Relaxed structures from a DFT study of these cases:
- a C dangling bond (backed by three C, a C on a Si site of the top layer) with added S near the interface of SiO2 on the polar faces of 4H-SiC (model 4)
- a C dangling bond (backed by three C, a C on a Si site of the top layer) near the interface of SiO2 on the polar faces of 4H-SiC (model 4)

They can include metastable forms and reference structures, such as a clean host or a free molecule. Learned potentials proposed many of the starting structures, and made any amorphous part.

A periodic cell (C92H7O62SSi118, net moment 1 μB), relaxed in r2SCAN:
280
Lattice="11.0972 0 0 -0.4268 11.089 0 -0.2095 -0.4619 25.8273" pbc="T T T"
C 8.892 4.114 0.649
C 10.218 9.211 0.554
C 1.651 0.389 0.708
C 9.743 1.118 0.718
C 6.719 1.914 0.687
C 0.769 3.325 0.708
C 7.182 9.96 0.691
C 4.186 10.661 0.74
C 3.775 2.571 0.827
C 5.926 4.712 0.81
C 2.951 5.53 0.776
C -0.039 6.275 0.759
C 8.05 7.029 0.792
C 5.076 7.733 0.825
C 2.188 8.556 0.762
Si 6.32 0.149 1.256
Si 0.357 1.604 1.341
Si 8.456 2.367 1.299
Si 10.6 4.564 1.341
Si 1.684 6.784 1.302
Si 9.774 7.516 1.308
Si 0.809 9.743 1.308
Si 8.926 10.455 1.26
Si 3.354 0.837 1.373
Si 2.485 3.813 1.353
Si 7.633 5.3 1.372
Si 4.649 6.003 1.361
Si 6.775 8.235 1.385
Si 5.451 3.053 1.514
Si 3.847 8.967 1.512
C 6.353 0.126 3.196
C 0.368 1.596 3.232
C 8.475 2.346 3.212
C 10.607 4.555 3.235
C 1.666 6.787 3.217
C 9.769 7.522 3.216
C 0.799 9.722 3.212
C 8.917 10.459 3.183
C 3.359 0.844 3.263
C 5.481 3.057 3.348
C 2.495 3.81 3.253
C 7.629 5.291 3.262
C 4.66 6.015 3.263
C 6.78 8.254 3.267
C 3.814 8.983 3.346
Si 9.755 1.102 3.839
Si -0.049 6.289 3.845
Si 10.188 9.236 3.848
Si 7.206 9.984 3.846
Si 1.646 0.36 3.863
Si 6.784 1.83 3.884
Si 3.763 2.571 3.908
Si 0.787 3.322 3.867
Si 8.908 4.059 3.872
Si 5.929 4.796 3.909
Si 2.936 5.54 3.862
Si 8.066 7.022 3.872
Si 5.089 7.74 3.913
Si 2.079 8.496 3.88
Si 4.233 10.724 3.893
C 9.753 1.102 5.74
C 2.932 5.541 5.75
C -0.056 6.282 5.739
C 10.185 9.241 5.741
C 7.202 9.984 5.746
C 1.647 0.363 5.753
C 6.782 1.835 5.773
C 3.777 2.575 5.782
C 0.788 3.319 5.752
C 8.907 4.054 5.76
C 5.928 4.797 5.783
C 8.058 7.018 5.76
C 5.076 7.752 5.785
C 2.073 8.5 5.762
C 4.225 10.722 5.774
Si 8.057 0.608 6.402
Si 5.072 1.35 6.412
Si 2.067 2.093 6.392
Si 10.183 2.822 6.394
Si 7.207 3.562 6.408
Si 4.212 4.306 6.389
Si 1.221 5.046 6.373
Si 9.335 5.782 6.383
Si 6.35 6.522 6.406
Si 3.359 7.264 6.39
Si 0.364 8.007 6.382
Si 8.477 8.749 6.382
Si 5.501 9.486 6.404
Si 2.509 10.227 6.389
Si 10.608 10.965 6.38
C -0.062 -0.116 8.274
C 8.052 0.61 8.301
C 5.071 1.347 8.306
C 2.07 2.102 8.279
C 10.182 2.821 8.3
C 7.206 3.562 8.306
C 4.214 4.301 8.27
C 1.221 5.045 8.259
C 9.328 5.781 8.276
C 6.336 6.522 8.29
C 3.357 7.263 8.277
C 0.361 8.009 8.276
C 8.471 8.749 8.278
C 5.497 9.487 8.305
C 2.509 10.229 8.282
Si 1.652 0.38 8.89
Si 9.751 1.096 8.937
Si 6.777 1.841 8.942
Si 3.784 2.582 8.897
Si 0.79 3.334 8.915
Si 8.914 4.06 8.933
Si 5.915 4.793 8.909
Si 2.932 5.527 8.881
Si -0.059 6.271 8.884
Si 8.041 7.016 8.892
Si 5.059 7.761 8.918
Si 2.078 8.498 8.891
Si 10.177 9.252 8.893
Si 7.204 9.981 8.938
Si 4.213 10.71 8.937
C 2.934 5.513 10.749
C 1.654 0.392 10.761
C 9.741 1.093 10.844
C 6.774 1.843 10.841
C 3.786 2.576 10.773
C 0.787 3.341 10.813
C 8.916 4.066 10.837
C 5.906 4.788 10.791
C -0.056 6.271 10.757
C 8.032 7.016 10.761
C 5.054 7.763 10.811
C 2.075 8.493 10.767
C 10.179 9.258 10.772
C 7.202 9.985 10.844
C 4.209 10.704 10.847
Si 9.757 7.514 11.329
Si 3.359 0.876 11.424
Si 0.358 1.608 11.412
Si 5.469 3.064 11.439
Si 2.517 3.789 11.419
Si 7.608 5.291 11.416
Si 4.62 6.027 11.396
Si 1.662 6.748 11.356
Si 6.771 8.256 11.434
Si 0.804 9.754 11.357
Si 6.346 0.123 11.495
Si 8.478 2.348 11.493
Si 10.621 4.585 11.492
Si 3.754 8.971 11.474
Si 8.908 10.447 11.517
C 9.75 7.512 13.146
C 1.696 6.692 13.199
C 0.842 9.799 13.199
C 0.336 1.613 13.268
C 2.627 3.668 13.33
C 7.57 5.28 13.3
C 4.599 6.031 13.269
C 6.777 8.251 13.327
C 6.34 0.127 13.408
C 3.387 1.005 13.35
C 8.456 2.362 13.413
C 5.318 3.022 13.354
C 3.73 8.963 13.431
C 10.645 4.612 13.489
C 8.915 10.415 13.543
C 3.783 2.575 13.787
Si 8.099 7.022 13.824
Si 1.64 0.416 13.87
Si 5.818 4.786 13.895
Si 2.933 5.465 13.89
Si 0 6.479 13.937
Si 5.086 7.711 13.928
Si 1.902 8.424 13.927
Si 10.346 9.105 13.944
Si 9.762 1.108 14.005
Si 6.729 1.869 14.045
Si 0.837 3.287 13.97
Si 8.864 4.117 14.025
Si 4.184 10.724 13.986
Si 7.137 9.943 14.082
C 0.381 8.015 15.155
O 8.433 6.994 15.436
O 1.438 0.436 15.515
O 5.662 4.911 15.527
O 2.821 5.449 15.526
O 5.373 7.514 15.544
O 10.012 1.189 15.641
S 3.825 2.336 15.558
O 0.77 3.039 15.61
O 4.212 10.483 15.612
O 7.006 1.965 15.665
O 8.621 4.368 15.651
O 6.783 9.888 15.719
Si 0.42 1.543 16.178
H 0.385 8.074 16.236
Si 8.465 5.761 16.495
Si 5.618 6.222 16.509
Si 5.441 10.192 16.627
Si 2.907 5.519 17.139
Si 6.736 1.869 17.255
O 7.05 6.035 17.299
O 9.79 5.769 17.409
O 6.118 0.416 17.529
O 1.452 6.13 17.54
O 4.316 6.294 17.476
O 5.659 2.995 17.683
O 0.548 1.468 17.762
O 4.937 9.174 17.805
O 3.215 4.164 17.979
O 8.04 1.92 18.236
Si -0.015 6.235 18.242
O -0.344 7.79 18.587
Si 4.508 3.49 18.706
Si 0.251 0.902 19.239
O 10.511 10.407 19.171
Si 4.599 9.632 19.336
O 3.922 -0.278 19.441
O 3.825 2.27 19.462
O 0.064 5.261 19.555
Si -0.005 8.973 19.637
O 10.142 1.811 19.839
Si 8.517 1.962 19.799
O 5.361 4.38 19.775
O 1.597 9.018 19.778
O 5.954 10.082 20.036
O 1.615 0.982 20.108
Si 3.233 0.978 20.177
O 2.277 6.484 20.239
O 4.054 8.385 20.226
O 7.913 3.381 20.358
Si 2.549 8.036 20.642
O 8.014 0.77 20.791
Si 1.108 5.468 20.756
Si 6.452 3.893 20.886
O 8.238 9.253 20.935
O -0.513 8.507 21.105
Si 7.084 10.36 21.112
O 1.833 4.164 21.396
O 5.832 2.583 21.599
O 3.668 1.079 21.747
O 8.598 6.743 21.738
Si 9.159 8.26 21.803
O 6.579 5.118 21.928
O 0.414 6.185 22.033
O 2.159 8.22 22.221
Si 4.589 2.155 22.517
O 6.573 10.077 22.627
Si 7.52 6.106 22.775
O 3.805 3.508 22.945
Si 2.463 4.372 22.896
Si 1.403 7.026 23.039
O 2.628 5.952 23.307
O 6.655 7.376 23.39
O 9.189 8.571 23.409
Si 6.262 8.943 23.746
O 5.213 1.536 23.889
O 8.275 5.186 23.918
O 7.662 2.557 24.048
O 4.653 9.027 23.953
O 2.98 -0.347 24.14
O 1.009 1.43 24.107
O 10.132 3.246 24.094
O 1.486 3.923 24.078
O -0.009 10.058 24.073
O 0.334 7.465 24.177
Si 10.38 8.68 24.515
Si 8.668 3.729 24.587
Si 1.483 0.001 24.679
Si 0.486 2.843 24.689
Si 6.28 2.276 24.861
Si 3.476 9.622 24.874
O 7.052 9.463 25.065
O 5.746 3.836 25.218
O 2.46 8.326 25.199
H 9.538 0.666 25.445
H 2.779 5.077 25.513
H -0.254 5.796 25.492
H 7.799 6.569 25.529
H 3.631 2.121 25.561
H 4.81 7.276 25.559

A periodic cell (C92H7O62SSi118, charge +1), relaxed in r2SCAN:
280
Lattice="11.0972 0 0 -0.4268 11.089 0 -0.2095 -0.4619 25.8273" pbc="T T T"
C 8.89 4.121 0.648
C 10.216 9.216 0.559
C 1.649 0.395 0.712
C 9.742 1.125 0.722
C 6.717 1.918 0.69
C 0.767 3.331 0.712
C 7.181 9.964 0.695
C 4.184 10.668 0.743
C 3.773 2.577 0.831
C 5.926 4.717 0.81
C 2.951 5.537 0.779
C -0.039 6.28 0.765
C 8.051 7.034 0.793
C 5.076 7.739 0.829
C 2.186 8.563 0.767
Si 6.32 0.154 1.256
Si 0.356 1.61 1.344
Si 8.456 2.374 1.298
Si 10.599 4.57 1.341
Si 1.684 6.791 1.304
Si 9.774 7.523 1.309
Si 0.808 9.75 1.31
Si 8.925 10.461 1.261
Si 3.353 0.844 1.374
Si 2.484 3.819 1.353
Si 7.633 5.306 1.37
Si 4.65 6.009 1.36
Si 6.776 8.24 1.386
Si 5.45 3.058 1.515
Si 3.846 8.975 1.513
C 6.355 0.134 3.2
C 0.37 1.604 3.238
C 8.477 2.353 3.216
C 10.61 4.562 3.239
C 1.67 6.796 3.222
C 9.772 7.53 3.221
C 0.802 9.731 3.218
C 8.919 10.468 3.189
C 3.36 0.852 3.268
C 2.497 3.818 3.257
C 7.632 5.299 3.265
C 4.663 6.023 3.266
C 6.783 8.262 3.271
C 3.816 8.992 3.349
C 5.483 3.064 3.352
Si 9.757 1.11 3.841
Si -0.045 6.296 3.844
Si 10.191 9.246 3.849
Si 7.209 9.993 3.846
Si 1.648 0.368 3.865
Si 6.786 1.838 3.884
Si 3.766 2.578 3.908
Si 0.791 3.329 3.867
Si 8.911 4.066 3.871
Si 5.932 4.803 3.907
Si 2.94 5.547 3.861
Si 8.07 7.03 3.869
Si 5.093 7.75 3.91
Si 2.082 8.505 3.879
Si 4.235 10.733 3.892
C -0.05 6.29 5.743
C 10.19 9.252 5.748
C 1.653 0.373 5.761
C 9.76 1.111 5.75
C 6.787 1.844 5.78
C 3.782 2.583 5.789
C 0.795 3.327 5.76
C 8.915 4.062 5.766
C 5.934 4.806 5.787
C 2.939 5.549 5.755
C 8.065 7.029 5.761
C 5.083 7.765 5.786
C 2.078 8.511 5.766
C 7.207 9.995 5.752
C 4.229 10.733 5.78
Si 11.043 -0.113 6.386
Si 8.063 0.619 6.404
Si 5.078 1.359 6.413
Si 2.074 2.101 6.397
Si 10.192 2.832 6.397
Si 7.215 3.57 6.405
Si 4.218 4.313 6.387
Si 1.227 5.054 6.371
Si 9.342 5.791 6.38
Si 6.358 6.535 6.396
Si 3.366 7.276 6.382
Si 0.37 8.016 6.38
Si 8.483 8.76 6.379
Si 5.507 9.5 6.403
Si 2.515 10.238 6.391
C -0.049 -0.105 8.291
C 8.062 0.625 8.314
C 5.08 1.356 8.32
C 2.08 2.109 8.296
C 10.197 2.833 8.313
C 7.217 3.573 8.31
C 4.224 4.307 8.278
C 1.231 5.055 8.265
C 9.335 5.791 8.278
C 6.347 6.54 8.281
C 3.368 7.278 8.271
C 0.367 8.017 8.28
C 8.476 8.763 8.279
C 5.504 9.505 8.312
C 2.516 10.241 8.292
Si 1.666 0.388 8.908
Si 9.763 1.108 8.945
Si 6.785 1.854 8.943
Si 3.792 2.584 8.903
Si 0.805 3.345 8.92
Si 8.927 4.071 8.932
Si 5.93 4.813 8.886
Si 2.944 5.546 8.861
Si -0.053 6.279 8.88
Si 8.05 7.031 8.882
Si 5.071 7.777 8.903
Si 2.085 8.508 8.882
Si 10.181 9.26 8.89
Si 7.212 9.995 8.939
Si 4.216 10.723 8.948
C 2.954 5.544 10.732
C 1.674 0.398 10.8
C 3.799 2.581 10.807
C 0.814 3.353 10.843
C 8.933 4.074 10.845
C 5.928 4.822 10.768
C -0.048 6.275 10.76
C 8.043 7.032 10.756
C 5.071 7.783 10.798
C 2.083 8.501 10.761
C 10.18 9.263 10.772
C 9.756 1.107 10.859
C 6.777 1.861 10.863
C 7.21 10.003 10.851
C 4.209 10.716 10.879
Si 1.665 6.762 11.338
Si 9.764 7.519 11.328
Si 0.375 1.612 11.432
Si 5.489 3.12 11.392
Si 2.55 3.839 11.377
Si 7.633 5.31 11.402
Si 4.643 6.057 11.369
Si 6.784 8.271 11.429
Si 0.802 9.744 11.351
Si 6.348 0.129 11.507
Si 3.369 0.875 11.489
Si 8.488 2.359 11.499
Si 10.637 4.59 11.503
Si 3.762 8.963 11.468
Si 8.918 10.458 11.522
C 9.751 7.486 13.147
C 4.63 6.049 13.246
C 1.685 6.694 13.183
C 0.792 9.718 13.186
C 0.36 1.601 13.291
C 5.338 3.144 13.32
C 2.707 3.754 13.309
C 7.609 5.297 13.291
C 6.792 8.26 13.327
C 6.318 0.121 13.422
C 8.44 2.366 13.417
C 3.735 8.874 13.418
C 3.303 0.68 13.504
C 10.677 4.587 13.516
C 8.925 10.421 13.561
C 3.927 3.042 13.748
Si 8.112 7.029 13.832
Si 1.529 0.279 13.913
Si 5.886 4.879 13.883
Si 2.958 5.568 13.876
Si 0.001 6.458 13.948
Si 5.113 7.701 13.927
Si 1.887 8.4 13.933
Si 9.751 1.126 14.021
Si 0.883 3.263 14.006
Si 8.879 4.11 14.039
Si 10.325 9.063 13.959
Si 4.211 10.559 14.01
Si 6.709 1.867 14.055
Si 7.153 9.947 14.095
S 3.702 1.828 14.958
C 0.377 7.985 15.166
O 8.431 6.991 15.444
O 1.285 0.296 15.545
O 5.681 4.918 15.505
O 2.823 5.453 15.495
O 5.382 7.502 15.545
O 0.872 2.983 15.636
O 4.233 10.338 15.633
O 9.969 1.278 15.655
O 6.961 1.969 15.662
O 8.615 4.366 15.654
O 6.816 9.859 15.729
Si 0.394 1.512 16.207
H 0.382 8.037 16.247
Si 8.467 5.758 16.508
Si 5.621 6.211 16.52
Si 5.474 10.115 16.656
Si 2.893 5.504 17.121
Si 6.694 1.84 17.255
O 7.049 6.022 17.308
O 9.794 5.759 17.409
O 6.123 0.368 17.511
O 1.445 6.113 17.521
O 4.306 6.265 17.465
O 5.531 2.904 17.584
O 0.546 1.454 17.782
O 4.976 9.121 17.849
O 3.187 4.109 17.884
O 7.977 1.94 18.249
Si -0.014 6.228 18.25
O -0.334 7.785 18.575
Si 4.458 3.443 18.664
O 10.486 10.392 19.17
Si 0.23 0.882 19.26
O 3.923 -0.279 19.427
Si 4.599 9.623 19.365
O 3.749 2.272 19.467
O 0.063 5.254 19.557
Si -0.014 8.964 19.64
O 5.362 4.333 19.692
O 10.115 1.806 19.823
Si 8.492 1.97 19.808
O 1.587 9.024 19.786
O 1.59 0.944 20.133
O 5.946 10.094 20.059
Si 3.211 0.956 20.186
O 2.259 6.489 20.238
O 4.042 8.386 20.255
O 7.903 3.395 20.36
Si 2.532 8.038 20.657
O 7.997 0.782 20.804
Si 1.099 5.467 20.768
Si 6.426 3.897 20.856
O 8.237 9.269 20.947
O 10.57 8.483 21.097
Si 7.081 10.369 21.133
O 1.83 4.164 21.399
O 5.806 2.59 21.573
O 3.667 1.063 21.748
O 8.571 6.744 21.728
Si 9.146 8.255 21.807
O 6.536 5.138 21.882
O 0.403 6.178 22.045
O 2.139 8.219 22.232
Si 4.583 2.15 22.513
O 6.571 10.085 22.644
Si 7.486 6.104 22.755
O 3.798 3.5 22.945
Si 2.46 4.37 22.901
Si 1.394 7.02 23.051
O 2.625 5.951 23.308
O 6.635 7.377 23.382
O 9.187 8.56 23.412
Si 6.253 8.942 23.752
O 5.217 1.537 23.881
O 8.236 5.176 23.896
O 4.645 9.033 23.956
O 2.974 -0.338 24.145
O 0.99 1.431 24.11
O 7.662 2.55 24.05
O 10.128 3.265 24.094
O 1.486 3.923 24.085
O -0.012 10.055 24.076
O 0.33 7.46 24.192
Si 10.376 8.679 24.519
Si 8.658 3.734 24.58
Si 1.475 0.005 24.68
Si 0.478 2.849 24.691
Si 6.278 2.276 24.86
Si 3.47 9.63 24.877
O 7.05 9.452 25.071
O 5.744 3.836 25.219
O 2.456 8.334 25.204
H 9.539 0.672 25.449
H 2.777 5.085 25.516
H -0.254 5.801 25.498
H 7.801 6.575 25.53
H 3.63 2.127 25.564
H 4.81 7.284 25.563

A periodic cell (C92H7O62SSi118, charge +2, net moment 1 μB), relaxed in r2SCAN:
280
Lattice="11.0972 0 0 -0.4268 11.089 0 -0.2095 -0.4619 25.8273" pbc="T T T"
C 8.89 4.12 0.643
C 10.221 9.212 0.55
C 1.653 0.391 0.704
C 9.744 1.124 0.713
C 6.72 1.919 0.686
C 0.768 3.328 0.706
C 7.185 9.961 0.669
C 4.19 10.666 0.736
C 3.774 2.575 0.823
C 5.928 4.711 0.799
C 2.954 5.533 0.772
C -0.039 6.277 0.755
C 8.052 7.033 0.785
C 5.076 7.735 0.821
C 2.194 8.56 0.751
Si 6.32 0.159 1.253
Si 0.356 1.61 1.339
Si 8.456 2.375 1.295
Si 2.479 3.817 1.35
Si 10.597 4.568 1.337
Si 1.681 6.79 1.298
Si 9.774 7.524 1.305
Si 0.805 9.752 1.307
Si 8.928 10.463 1.254
Si 3.351 0.844 1.371
Si 7.635 5.308 1.369
Si 4.647 6.01 1.361
Si 6.774 8.242 1.378
Si 5.447 3.055 1.512
Si 3.849 8.979 1.512
C 6.358 0.128 3.192
C 0.37 1.597 3.23
C 8.478 2.349 3.21
C 10.609 4.557 3.233
C 1.668 6.79 3.213
C 9.771 7.523 3.214
C 0.802 9.724 3.21
C 8.919 10.461 3.179
C 3.362 0.846 3.261
C 5.483 3.059 3.346
C 2.496 3.812 3.251
C 7.63 5.294 3.259
C 4.662 6.017 3.261
C 6.782 8.257 3.262
C 3.817 8.986 3.345
Si 9.759 1.102 3.841
Si -0.045 6.287 3.846
Si 10.192 9.235 3.848
Si 7.212 9.983 3.849
Si 1.651 0.36 3.865
Si 6.79 1.831 3.884
Si 3.767 2.571 3.909
Si 0.79 3.321 3.868
Si 8.912 4.058 3.872
Si 5.934 4.794 3.911
Si 2.94 5.538 3.863
Si 8.07 7.021 3.873
Si 5.095 7.739 3.914
Si 2.084 8.495 3.883
Si 4.238 10.725 3.894
C 9.755 1.103 5.742
C 2.934 5.543 5.749
C -0.054 6.284 5.74
C 10.187 9.243 5.741
C 7.205 9.985 5.748
C 1.649 0.364 5.754
C 6.784 1.838 5.773
C 3.779 2.577 5.783
C 0.789 3.321 5.753
C 8.909 4.057 5.76
C 5.929 4.8 5.784
C 8.059 7.02 5.761
C 5.079 7.755 5.786
C 2.076 8.502 5.764
C 4.228 10.724 5.775
Si 8.06 0.609 6.405
Si 5.076 1.351 6.412
Si 2.07 2.093 6.394
Si 10.186 2.823 6.396
Si 7.21 3.562 6.41
Si 4.215 4.307 6.391
Si 1.224 5.046 6.375
Si 9.339 5.782 6.386
Si 6.354 6.522 6.411
Si 3.363 7.265 6.393
Si 0.368 8.007 6.386
Si 8.482 8.748 6.385
Si 5.505 9.487 6.407
Si 2.513 10.227 6.392
Si 10.611 10.966 6.383
C -0.059 -0.116 8.279
C 8.054 0.611 8.305
C 5.074 1.347 8.309
C 2.072 2.103 8.281
C 10.184 2.823 8.303
C 7.208 3.564 8.309
C 4.216 4.303 8.272
C 1.223 5.047 8.262
C 9.33 5.782 8.279
C 6.338 6.523 8.295
C 3.36 7.265 8.281
C 0.364 8.01 8.281
C 8.474 8.749 8.28
C 5.5 9.488 8.309
C 2.511 10.23 8.285
Si 1.653 0.381 8.892
Si 9.752 1.098 8.94
Si 6.779 1.844 8.942
Si 3.785 2.583 8.892
Si 0.791 3.336 8.915
Si 8.916 4.062 8.937
Si 5.916 4.794 8.912
Si 2.933 5.531 8.882
Si -0.058 6.273 8.89
Si 8.044 7.018 8.897
Si 5.061 7.763 8.924
Si 2.081 8.5 8.897
Si 10.179 9.252 8.898
Si 7.208 9.981 8.941
Si 4.214 10.712 8.938
C 1.658 0.392 10.769
C 9.743 1.093 10.848
C 6.777 1.844 10.847
C 3.789 2.576 10.772
C 0.789 3.342 10.818
C 8.92 4.066 10.844
C 5.908 4.787 10.801
C 2.937 5.516 10.753
C -0.053 6.271 10.765
C 8.035 7.015 10.766
C 5.057 7.766 10.818
C 2.08 8.494 10.776
C 10.182 9.257 10.778
C 7.208 9.982 10.845
C 4.212 10.705 10.855
Si 9.759 7.514 11.338
Si 3.361 0.878 11.413
Si 0.359 1.608 11.413
Si 5.469 3.062 11.432
Si 2.518 3.793 11.403
Si 7.612 5.291 11.423
Si 4.623 6.032 11.401
Si 1.662 6.751 11.363
Si 6.775 8.254 11.439
Si 0.806 9.751 11.363
Si 6.354 0.12 11.489
Si 8.483 2.348 11.495
Si 10.622 4.587 11.499
Si 3.758 8.972 11.487
Si 8.912 10.447 11.523
C 1.696 6.697 13.209
C 9.752 7.509 13.156
C 0.845 9.795 13.206
C 0.341 1.612 13.271
C 2.618 3.682 13.317
C 7.571 5.278 13.306
C 4.602 6.034 13.273
C 6.782 8.247 13.331
C 6.35 0.122 13.393
C 3.39 1.005 13.362
C 8.462 2.361 13.419
C 5.325 3.022 13.371
C 10.647 4.609 13.51
C 3.736 8.97 13.461
C 8.92 10.416 13.554
C 3.768 2.59 13.758
Si 8.102 7.019 13.838
Si 1.633 0.404 13.873
Si 5.825 4.798 13.906
Si 2.935 5.481 13.892
Si 5.095 7.71 13.942
Si 1.902 8.427 13.947
Si 9.77 1.109 14.011
Si 6.747 1.853 14.028
Si 0.838 3.283 13.965
Si 8.861 4.115 14.039
Si 0.001 6.481 13.955
Si 10.347 9.102 13.956
Si 4.203 10.729 13.983
Si 7.141 9.936 14.082
C 0.382 8.016 15.168
O 8.433 6.977 15.447
O 1.465 0.432 15.521
S 3.753 2.454 15.522
O 5.644 4.897 15.536
O 2.821 5.408 15.524
O 10.034 1.23 15.643
O 0.893 3.008 15.611
O 5.374 7.5 15.553
O 4.24 10.647 15.625
O 6.915 1.944 15.656
O 8.601 4.348 15.659
O 6.763 9.873 15.707
Si 0.443 1.53 16.198
H 0.38 8.075 16.25
Si 8.457 5.745 16.51
Si 5.609 6.212 16.527
Si 5.449 10.211 16.639
Si 2.894 5.513 17.145
Si 6.745 1.862 17.269
O 7.04 6.016 17.308
O 9.787 5.741 17.408
O 1.438 6.108 17.533
O 4.299 6.286 17.482
O 6.213 0.384 17.577
O 5.576 2.918 17.638
O 0.57 1.463 17.776
O 4.879 9.186 17.773
O 3.213 4.122 17.922
O 8.049 2.008 18.221
Si -0.028 6.217 18.253
O -0.356 7.772 18.58
Si 4.487 3.462 18.709
O 10.501 10.393 19.153
Si 0.246 0.882 19.252
Si 4.584 9.615 19.328
O 3.936 -0.271 19.456
O 3.773 2.278 19.488
O 0.053 5.238 19.557
Si -0.013 8.96 19.627
O 5.382 4.352 19.733
O 10.135 1.797 19.835
Si 8.515 1.978 19.797
O 1.59 9.009 19.755
O 5.965 10.01 20.008
O 1.601 0.948 20.132
Si 3.218 0.964 20.201
O 2.254 6.469 20.23
O 4.036 8.362 20.201
O 7.922 3.388 20.381
Si 2.532 8.022 20.627
O 7.968 0.768 20.738
Si 1.093 5.451 20.762
Si 6.451 3.893 20.884
O 8.261 9.277 20.936
O -0.508 8.492 21.099
Si 7.077 10.351 21.086
O 1.829 4.154 21.403
O 5.82 2.586 21.592
O 8.581 6.75 21.725
O 3.66 1.074 21.766
Si 9.16 8.26 21.796
O 6.556 5.127 21.915
O 0.4 6.17 22.039
O 2.147 8.213 22.207
Si 4.585 2.157 22.519
O 6.561 10.078 22.605
Si 7.506 6.111 22.76
Si 2.465 4.373 22.898
O 3.808 3.512 22.954
Si 1.397 7.02 23.027
O 2.626 5.954 23.305
O 6.651 7.38 23.392
O 9.189 8.561 23.407
Si 6.259 8.948 23.727
O 5.213 1.537 23.891
O 8.261 5.191 23.908
O 7.664 2.558 24.047
O 4.653 9.027 23.955
O 2.979 -0.342 24.14
O 0.999 1.432 24.105
O 10.133 3.261 24.091
O 1.497 3.926 24.09
O -0.011 10.058 24.072
O 0.342 7.464 24.18
Si 10.384 8.676 24.502
Si 8.666 3.739 24.571
Si 1.479 0.005 24.668
Si 0.485 2.85 24.68
Si 6.282 2.278 24.852
Si 3.477 9.63 24.865
O 7.045 9.48 25.054
O 5.753 3.842 25.219
O 2.457 8.334 25.203
H 9.541 0.672 25.44
H 2.78 5.081 25.509
H -0.251 5.799 25.487
H 7.805 6.568 25.522
H 3.632 2.124 25.556
H 4.809 7.279 25.555
